We ran r2SCAN on InNaFr2F6 (Fm-3m, no. 225) (remark: doubtful) and found that its harmonic average of the effective mass of holes over crystal directions is 2.212 m_0.